First-principles data

At the DFT (PBEsol) level, orthorhombic YRhNiIn (Imm2) shows an average volume per atom of 17.2 Å3/atom.
According to HSE06 hybrid DFT, hexagonal Ti2GeN (P6_3/mmc) has an average volume per atom of 12.5 Å3/atom.
At the r2SCAN+rVV10 level, trigonal KLaPbF6 (P3) (remark: doubtful) shows a theoretical direct band gap of 5.586 eV.
According to DFT (PBEsol), triclinic GaPO2Se2 (P1) has a hole effective mass (harmonic mean over directions) of 0.907 mₑ, a Hill shear modulus of 16.55 GPa, an E_Hill of 40.16 GPa, a Poisson's ratio (Voigt–Reuss–Hill average) of 0.214 and a polycrystalline P-wave velocity of 3.431 km s⁻¹.
According to r2SCAN meta-GGA, monoclinic Li2GaRhO4 (P2/m) (on the lattice of Li2InRhO4) has a direction-averaged optical dielectric constant of 4.775 and an orientationally averaged refractive index in the long-wavelength limit of 2.185.
At the HSE06 hybrid DFT level, rhombohedral Pb3Sn2S3Se2 (R3m) (remark: doubtful: the cells may differ in a second way, such as a distortion that only some of them made, so their differences needn't come from the stated change) shows a theoretical direct band gap of 0.334 eV.
According to PET-MAD-S 1.6 (machine-learned potential), rhombohedral YPd2Al (R-3m) has a Hill shear modulus of 38.20 GPa, an E_Hill of 101.3 GPa, a single-crystal elastic constant C11 of 173.0 GPa, a single-crystal elastic constant C12 of 89.29 GPa, a single-crystal elastic constant C13 of 65.96 GPa and a single-crystal elastic constant C33 of 114.8 GPa.
At the WC level, tetragonal Mo7Ag (P4/mmm) (remark: doubtful: it includes the strain energy of another functional's geometry) shows an enthalpy of formation of 0.24 eV per atom.